tungsten rhenium carbide (W5Re2C7) (space group Amm2), ion: C, by: vacancy, directions: 1 by a learned potential (on structures that it relaxed and DFT didn't) => migration barrier for C by vacancies along the easiest path, by a learned potential 3.12 eV